MgNiN [P42/mmc] was studied in LDA, where its density of states N(E) averaged over approximately EF ± 0.4 eV equals 0.616 states/eV per atom.